[optB88-vdW] Cl₆InMgV [P312], (112̄0)-oriented surface, slab thickness = 6.3 Å: magnetic moment = 0.22 μB per atom
[DFT-LDA] BMg₂N₃Zn [P6₃/mmc], neutral point defect V_B, 42-atom host supercell, chemical potentials taken from the elemental phases (remark: doubtful: it includes the strain energy of another functional's geometry): formation energy = 5.58 eV
[r2SCAN meta-GGA] O₃Sn₂ [R3̄], freestanding sheet, 2 monolayers: electron affinity = 2.51 eV
[HISS] CNSc₄Se₂ [P2/m], neutral point defect V_Sc (next to 2 C and 1 N), 32-atom host supercell: density of states within about 0.4 eV of the Fermi level = 0.125 states/eV per atom
[DFT-LDA] ordered AgTe₀.₅SSe₀.₅ [Cmc2₁]: electron effective mass = 1.28 electron masses
[vdW-DF3-opt1] N₂PSnTi₄ [P6̄m2], point defect Zr_Ti (site 2 of 2), substituted fraction x = 1/16: substitution energy = 0.15 eV
[r2SCAN meta-GGA] CoMoNi₂Si₅ [Imm2]: volume = 13.3 Å³ per atom
[HSE06 hybrid DFT] AuCu₂Sn₄ [R3̄m], (0001)-oriented surface, slab thickness = 8.9 Å: theoretical band gap = 0.00 eV
[r2SCAN meta-GGA] ordered Hg₀.₃₇₅Zn₀.₆₂₅S₀.₁₂₅Se₀.₈₇₅ [Pm], neutral point defect V_Zn (site 4 of 5), 32-atom host supercell: mean outward shift of the defect site's first shell of neighbours = -0.117 Å, largest shift of a host atom = 0.171 Å
[r2SCAN meta-GGA] CuGe₂LaNi [P4/nmm], (100)-oriented surface, slab thickness = 8.4 Å: work function = 3.97 eV
[HISS] NaSe [P6₃/mmc], (112̄0)-oriented surface, slab thickness = 7.0 Å: electron affinity = 3.05 eV
[vdW-DF2] As₂SbSn [R3m] (remark: doubtful: it relaxed to a cell whose proportions differ from the given one's by over 8%): density of states within about 0.4 eV of the Fermi level = 0.551 states/eV per atom
[DFT (PBEsol)] Al₅NiPt₄ [Cmmm]: formation energy = -0.88 eV per atom
[DFT (PBEsol)] Ni [Fm3̄m], (110)-oriented surface, slab thickness = 7.3 Å: density of states within about 0.2 eV of the Fermi level = 1.784 states/eV per atom, spin polarisation near the Fermi level = -83.25 %, largest spin moment on one atom = 0.747 μB
[DFT (PBEsol)] AgAl₂B₂Na₃S₈ [C2]: volume = 18.8 Å³ per atom
[DFT-LDA] Ga3Al3P4As2 [Pm], Sb substituting for As (next to 1 Al and 3 Ga), 1 in 4: theoretical widest gap near the Fermi level = 0.924 eV, theoretical gap between filled and empty levels = 0.924 eV